DFT results

PbGe(PO4)2 (C2/m) / r2SCAN / Ge 4p orbital occupancy per atom: 1.0 / occupied Ge 4p band centre relative to the VBM: -6.70 eV / P 3p orbital occupancy per atom: 1.1 / occupied P 3p band centre relative to the VBM: -5.25 eV / O 2p orbital occupancy per atom: 5.0 / occupied O 2p band centre relative to the VBM: -2.92 eV
Ca8MgCu2 (C2/m) / r2SCAN / Cu 3d orbital occupancy per atom: 9.9 / Cu 3d-band center vs. E$_F$ (occupied states): -2.92 eV